| formula | symmetry | case | theory | remark | surface energy [J/m2] | experiment |
|---|---|---|---|---|---|---|
| trigonal In2AlAs3(11-20) slab | No. 156 | film 8.5 angstroms in thickness | PBE | - | 0.5 | - |
| cubic CuRu3(111) slab | No. 221 | film 6.5 angstroms in thickness | PET-OMat-S (machine-learned potential) | - | 1.9 | - |
| chalcopyrite CuAlS2(110) slab | - | film 5.6 angstroms in thickness | PBEsol | - | 0.6 | - |
| c-BN(110) slab | - | film 6.4 angstroms in thickness | MACE-MPA-0 (machine-learned potential) | - | 2.8 | - |
| monoclinic GeSiN2O(010) slab | No. 8 | film 4.5 angstroms in thickness | PBE | - | 1.9 | - |
| fcc Ti(001) slab | - | film 10.1 angstroms in thickness | spline MEAM (force field) | - | 1.5 | Ti (phase not stated): mean surface energy 1.69 J/m² (solid-vapor, at the melting point) |
| rocksalt VC(001) slab | - | film 10.3 angstroms in thickness | LDA | doubtful: it includes the strain energy of another functional's geometry | 1.8 | VC (Fm-3m): mean surface energy 1.35 J/m² |
| tetragonal Na4MgTe2Cl2(100) slab | No. 139 | film 8.8 angstroms in thickness | PBE | - | 0.2 | - |
| Cu2Sb-type Mn2As(001) slab | - | film 12.6 angstroms in thickness | PBE | - | 1.2 | - |
| rhombohedral ordered Ga0.8Al0.2Sb(11-20) slab | No. 160 | film 4.3 angstroms in thickness | r²SCAN+D3(BJ)+SOC | doubtful: it includes the strain energy of another functional's geometry | 0.6 | - |
| In2Al2S5O | C2 | (100) surface, 4.5 Å film | PBE | doubtful: it includes the strain energy of another functional's geometry | 0.4 | - |
| tetragonal LaMnRuSi2(100) slab | No. 119 | film 4.1 angstroms in thickness | WC | doubtful: it includes the strain energy of another functional's geometry | 2.0 | - |
| cubic BAs(110) slab | No. 216 | film 15.2 angstroms in thickness | LAK | doubtful: it includes the strain energy of another functional's geometry | 1.6 | - |
| Sn2Ge2SeTe3 | Cm | (010) surface, 6.5 Å film | PET-OMat-S (machine-learned potential) | - | 0.3 | - |
| CoFe | P-6m2 | (11-20) surface, 4.9 Å film | LDA | doubtful: it includes the strain energy of another functional's geometry | 4.0 | - |
| sphalerite-type CdTe(110) slab | - | film 11.5 angstroms in thickness | PBEsol | - | 0.3 | - |
| monoclinic Ag2ZnSnO4(010) slab | No. 12 | film 8.0 angstroms in thickness | PBE | - | 0.8 | - |
| ScGaAlN3 | I4mm | (110) surface, 8.6 Å film | PBEsol | - | 1.0 | - |
| orthorhombic Fe2PtPd(110) slab | No. 47 | film 4.3 angstroms in thickness | PBEsol | - | 2.0 | - |
| CsK3 | P4/mmm | (110) surface, 15.1 Å film | PET-MAD-S 1.6 (machine-learned potential) | - | 0.1 | - |
| MnP-type PdGe | Pnma | (001) surface, 9.3 Å film | r²SCAN+D3(BJ)-ATM | - | 1.6 | - |
| rocksalt PbTe(110) slab | - | film 18.2 angstroms in thickness | PBEsol | - | 0.4 | - |
| tetragonal HfPdBi(110) slab | No. 107 | film 7.2 angstroms in thickness | PBE | - | 1.0 | - |
| hexagonal PdNiSi(10-10) slab | No. 189 | film 21.1 angstroms in thickness | MACE-MPA-0 (machine-learned potential) | - | 1.7 | - |